First-principles data

DFT-r2SCAN gives an Y_Hf center (12-fold site) in Hf5Te4 [I4/m, no. 87] (doped with 6.67% yttrium) a lattice constant a of 10.87 Å, a lattice constant c of 3.742 Å, a mean distance from the doped site to its 12 nearest neighbours of 3.185 Å and a change in volume per atom of 1.520 %.